Simulation summary

Compound & Space group & System & Theory & Remark & Result \\
\hline
Heusler MgNi2Sn & - & (110) face & PET-MAD, on structures that it relaxed and DFT didn't & on (110), C next to Mg and Ni, O to Mg, Ni and Sn & barrier to splitting gaseous CO by a learned potential, which relaxed the structures 0.61 eV; barrier to splitting adsorbed CO by a learned potential, which relaxed the structures 2.30 eV; transition-state energy for splitting CO by a learned potential, which relaxed the structures 0.61 eV; energy of CO's fragments side by side by a learned potential, which relaxed the structures 0.13 eV \\
Hf1 Ir4 Sc2 Ti1 & Immm, No. 71 & (110) face & PET-MAD, on structures that it relaxed and DFT didn't & on the HfTiIr2 side of (110), with the saddle 1.10 eV below the gas & barrier to splitting gaseous CO by a learned potential, which relaxed the structures 0.00 eV \\